Simulation summary

compound, symmetry, case, functional, computed energy band gap [eV]
K2ZnGeCl6, R3, -, HSE06 hybrid DFT, 4.87
ZrNbSiC, P63mc, at the lattice parameters of ZrNbAlC, DFT-LDA, 0.00
K3ScNb2O8, P-3m1, -, B3LYP+SOC, 5.85
LaLu3Te4F4, Imm2, -, DD-PBE0+SOC, 1.30
Na3ClBr2, P-3m1, under 0.5 GPa pressure, DD-RSH-CAM, 7.49
Ag2InBO4, I-4, -, HSE06 hybrid DFT, 1.42
NiPdAu2Sb8, I4/mmm, -, r2SCAN meta-GGA, 0.00
Ca2SeTe, P4/mmm, -, r2SCANh, 2.72
AlB2N3, P3m1, +2% biaxial strain in the (11-20) plane, evGW0@r2SCAN, 4.62
Lu3SnC, Pm-3m, on the lattice of Sc3SnC, r2SCAN meta-GGA, 0.00
HgSnS, P3m1, -, WC, 0.00
TaWV2S8, Pmm2, +0.8% biaxial strain in the (010) plane, rVV10, 0.00
InAl5Sb6, C222, -, DD-RSH-CAM, 1.74
TiCuGaAl, Pmmm, -, HSE12s, 0.00
YTi2InC, P4/mmm, -, HISS+SOC, 0.00
ScRuP, P-62m, -, HSE06 hybrid DFT, 0.00